Simulation summary

crystal	functional	remark	result
amorphous La0.7Sc0.3O1.09N0.27/4H-SiC stack	dielectric-dependent PBE0	a learned potential made the glass	computed gate dielectric bandgap 3.802 eV
Fm-3m Pd(100) on Pnnm CrB4(101)	r2SCAN+rVV10	-	work of separation per unit area 3.92 J m⁻²; shortest film–substrate distance 2.11 angstrom; Φ(Pd) − Φ(CrB4) -0.15 eV
film of TiSi(110) [Pnma] on YCrO3(100) [Pnma]	r2SCAN+rVV10	this method failed a lab check: work of separation	work of separation per unit area 2.40 J m⁻²
film of Pd13Te3(110) [Fd-3m] on AlSb(110) [F-43m]	r2SCAN+rVV10	-	shortest film–substrate distance 2.38 angstrom; interface dipole 0.73 eV
film of TiAl3(112) [I4/mmm] on La2O3(01-11) [P-3m1]	r2SCAN+rVV10	-	shortest film–substrate distance 1.85 angstrom; interface dipole 2.08 eV
ZrIr2/α-Ga2O3(0001)	DFT (r2SCAN)	-	specific interface energy γ_i -0.56 J m⁻²
film of LaOCl(001) [P4/nmm] on Au(100) [Fm-3m]	r2SCAN+rVV10	this method missed its lab check	film's through-thickness static dielectric constant κ 10.5
R-3m RbLuSe2(0001) on F-43m AlAs(111)A	r2SCAN+rVV10	-	work of separation per unit area 0.33 J m⁻²; shortest film–substrate distance 3.55 angstrom; interface dipole -2.17 eV